Formula, Symmetry, Case, Method, Cell volume per atom [Å3/atom]
double perovskite strontium magnesium tungstate, I4/m, -1% biaxial strain in the (001) plane, r²SCAN, 12.2